DFT results

COF2 adsorbate on a hydroxylated α-Al2O3(0001) surface with a bridging OH coverage of 15.3 per nm², undissociated, 0.73 molecules/nm² by ωB97M-V//r2SCAN+rVV10 (remark: not checked against measurements) → energy of adsorption, negative when adsorption is favorable -0.53 eV
Ru(CO)4 adsorbed on Ru(0001) precovered with 9.8 H per nm², 1.02 nm² cell by RPBE//rev-vdW-DF2 (remark: the same calculation in rev-vdW-DF2 missed its lab check on clean surfaces; it may split as it lands; an adsorbed state may be short-lived) → change in adsorption energy relative to the clean surface (positive = weaker binding) 0.42 eV
the reaction SiF2I2* → SiFI2* + F* on Si-terminated Mo3Si(110) by r2SCAN+rVV10//rev-vdW-DF2 (remark: the same calculation in rev-vdW-DF2 missed its lab check) → activation energy from the adsorbed reactant 1.52 eV, E_a,app (from the gas-phase reactant) -0.14 eV
single Mo adatom on a 1-ML pseudomorphic Pd overlayer on Cu(111) by RPBE (remark: the same calculation in r2SCAN+rVV10 missed its lab check on metal adatoms; the adatom is metastable, as it's lower once it enters or rearranges the surface; the adatom is partly embedded, or the surface buckles under it; functionals disagree on its spin; the added element's arrangement is assumed) → E_ad, free-atom reference (negative for exothermic adsorption) -2.448 eV
α-AlF3(01-12) at its fivefold site, reaction Al(C2H5)3* → Al vacancy + Al(C2H5)3(g) at a top Al atom (originally bonded to 5 F), 1.92 nm² cell by rev-vdW-DF2//r2SCAN+rVV10 (remark: not checked against measurements; a state may be metastable) → ΔE_des of the etch product 2.22 eV
amorphous La2Si2O7, reaction La-O + H2O → La-OH + H-O of one molecule with one La-O bond, at one 2.51 Å bond picked as typical, with the attacked La bonded to 7 O, and the leaving O to 1 Si and 2 La at angles of 97° and 136° to the bond by rev-vdW-DF2 on r2SCAN+rVV10 geometries (remark: not checked against measurements; a learned potential made the glass; other bonds change too; the search is unsure in glasses with a metal) → encounter complex energy relative to the infinitely separated molecule and glass -0.17 eV
4H-carborundum, Vac_C-Al_Si pair, 4H polytype, charge -2, spin 1/2, on the hexagonal site of Si and the quasi-cubic site of C, about Cs symmetry, nucleus: Si with 4 C at 1.87 to 1.90 Å, 3.13 Å from the atom with the most spin, mean of 2 alike by r2SCAN on HSE06 geometries → Voronoi spin population of the atom 0.015 electrons
oxygen vacancy in amorphous mixed Ga–Zn oxide, metal ratio Ga:Zn = 5:1, S3 (174-atom structural model) by HISS (remark: a learned potential made the glass; not checked against measurements; corrected for the glass's own relaxation) → depth of the thermodynamic transition level ε(+2/0) below the CBM, using the most stable site for each charge 0.56 eV